First-principles data

We ran RPBE on r2SCAN geometries on Sb_B in NbB2 (P6/mmm) (remark: not checked against measurements) and found that its solution energy of Sb relative to bulk Sb and bulk B is 9.37 eV.
We ran DD-PBE0 on HSE06 geometries on Mn_Si in Si2N2O (Cmc21) (charge -2, spin 5/2, about C1 symmetry, nucleus: N with 2 Si at 1.64 Å and 1 Mn at 2.02 Å, 2.02 Å from the atom with the most spin) and found that its isotropic ¹⁴N hfcc is 1.30 MHz, its dipolar hyperfine coupling T of ¹⁴N (A∥ = A_iso + 2T) is 0.43 MHz, its quadrupolar coupling constant C_Q for nitrogen-14 is 1.33 MHz and its net spin within the atom's Voronoi cell is 0.067 electrons.
When adsorbed SiH3Cl on tetragonal WSi2(112) (Si termination, 16.9 F/nm² preadsorbed) (in-plane cell area 1.24 nm²) is calculated with rev-vdW-DF2 (remark: the surface itself rearranges; the layer has a lower arrangement that the search missed; may include a further rebuilding of the surface), the net QTAIM charge on the adsorbate is 0.03 e, the Δφ on adsorption is -0.29 eV and the highest harmonic vibrational frequency of the adsorbate is 2211 1/cm.
We ran PBEsol ΔSCF on r2SCAN+rVV10 geometries on an O atom (in C3H9O4Si; bonded to 2 O) of the adsorbed product of the step O-SiHMe(OEt)* + O3 → O-SiH(OEt)(OOOMe)* (earlier: SiHMe(OEt)2 binds at O-H and loses OEt as EtOH) on α-cristobalite SiO2(101) slab with single (Q3) silanols at a coverage of 4.9 nm⁻² (coverage = 0.61/nm2) (remark: its lab check passed, but had no case like this; the product may have lower forms; less sure, as electrons probably drifted into a level that the hole pulls down) and found that its O 1s core-level binding energy (CLBE, from the surface's pre-adsorption vacuum level, aligned to one measured peak) is 540.49 eV and its oxygen 1s core-electron binding energy shift (ΔCEBE) from the same level in the substrate is 2.55 eV.
When S_Te in BiSbTe3 (P2/m) (ordered alloy, 2n site, 1 Sb + 2 Bi nearest neighbours at a mean 3.04 Å) is calculated with DD-RSH-CAM (remark: this method missed its lab check), the stable dopant charge state q (the only one) is 0.00 e.
We ran HSE06 on r2SCAN+rVV10 geometries on wurtzite Al0.75Sc0.25N co-doped with Ca (4.17% of cation sites) and Si (4.17% of cation sites) (zero pressure, single Al32Sc12Si2Ca2N48 SQS realization, uniform (no nucleation or domain walls) switching through the layered hexagonal structure) and found that its calculated band gap (at the transition state) is 3.1 eV.
When the (Va_C + N_C) complex in 4H-SiC (at the h site of C and the k site of C, spin moment 1 μB in charge state 0 and 0 μB in charge state -1) is calculated with DFT (r2SCAN) (remark: such barriers missed their lab check, and real ones can be far lower), the classical electron-capture energy barrier from the crossing of the configuration-coordinate curves, initial charge 0 is 0.07 eV, the Marcus barrier for electron capture in charge state 0 is 0.08 eV and the hole capture barrier from Marcus theory (initial charge state -1) is 0.83 eV.
When an O atom (neighbours Ga at 1.87 Å (which has 4 O), Ga at 1.90 Å (5 O), Ga at 1.92 Å (4 O); 2.57 Å from the defect) at interstitial H (charge -1; as H on metal; nearest metals Ga at 1.7 Å, Zn at 1.7 Å, Ga at 3.0 Å, Ga at 3.1 Å and Ga at 3.2 Å) in amorphous gallium-zinc oxide (5:1 Ga:Zn) is calculated with r2SCAN ΔSCF (remark: not checked against measurements; a learned potential made the glass; usually not the lowest form at this charge; includes a lasting rearrangement of the glass; without the cell's charged background, about 0.2 eV higher per unit of positive charge), the O 1s XPS binding energy shift vs. the mean over O atoms in the defect-free film is -0.07 eV.
When Os on In's site in bixbyite In2O3 (Ia-3) (on the In site with 6 O neighbours at a mean 2.19 Å, net spin 2 μB at charge +3 and 3 μB at charge +2, in a metastable form at charge +2) is calculated with DFT (r2SCAN) (remark: this method missed its lab check), the charge-state transition level (+3/+2) referenced to the VBM is 0.48 eV and the charge-state transition level (+3/+2) under the CBM is 1.19 eV.
When the aqueous cleavage of the Si-H bond of Si(OSiH3)(SiH3)2-H (a cluster model of silicon's native oxide) by acid hydrolysis with H3O⁺ (3 further explicit waters, etchant at 1 mol/L, direct path with no adduct) is calculated with DLPNO-CCSD(T)/CBS//B3LYP-D4 plus ωB97M-V/SMD solvation (remark: this method missed its lab check; probably too high, as the hydronium must stay beside the bond), the G(reactant complex) − G(separated reactants) at 25 °C is 44.7 kJ mol⁻¹ and the relative Gibbs energy of the post-reaction complex (25 °C, separated reactants as zero) is -19.7 kJ mol⁻¹.
We ran optB88-vdW on rev-vdW-DF2 geometries on an ordered monolayer of the phosphonic acid C4H11O3P (R-PO(OH)2 → RPO3* + H2, R = butyl) on pristine Pt(111) (molecules packed at 4.28 per nm², 2 to a cell) (remark: not checked against measurements) and found that its grafting energy per molecule from the vapour onto the ungrafted surface (favourable when negative) is -0.29 eV.
We ran harmonic transition-state theory on rev-vdW-DF2 on the reaction Si(CH3)(N(CH3)2)* → SiN(CH3)2* + CH3* on W(110) (remark: this method missed its lab check on barriers) and found that its 200 °C forward rate constant, log10(k/s⁻¹) is 2.2, its 300 °C forward rate constant, log10(k/s⁻¹) is 4.0, its 400 °C forward rate constant, log10(k/s⁻¹) is 5.2 and its log10 of the backward rate constant in site⁻¹ s⁻¹ at 300 °C and unit coverages is 0.9.